Task: estimate the RPBE ΔSCF on r²SCAN+rVV10 geometries result for a surface Ru atom (bonded to 9 Ru, and to C of the adsorbate; 0.1 Å above the adsorbate-free surface's top heavy atom; one of 2 alike) beside intact adsorbed W(CO)6 on bare Ru(0001) slab (coverage 0.99 × 10¹⁴ cm⁻²) (remark: its lab check passed, but had no case like this; at best metastable, as a reacted form is lower).
Answer: core-level Ru 3d5/2 binding energy (from the Fermi level, calibrated to one measured line) 279.70 eV and core-level Ru 3d5/2 binding-energy shift (relative to the substrate's own line) -0.30 eV

Q: What does RPBE ΔSCF on r²SCAN+rVV10 geometries give for a surface Ru atom (bonded to 6 Al and 4 Ru, and to C of the adsorbate; 0.1 Å above the adsorbate-free surface's top heavy atom; one of 2 alike) beside reacted Mo(CO)6 (split into C5MoO5 (on Al and Ru) and CO (on Al and Ru)) on clean RuAl(110) slab (coverage 1.00 × 10¹⁴ cm⁻²) (remark: its lab check passed, but had no case like this; its calibration, in a metal, may not carry over; other products may be lower)?
A: The core-level Ru 3d5/2 binding energy (from the Fermi level, calibrated to one measured line) is 278.74 eV.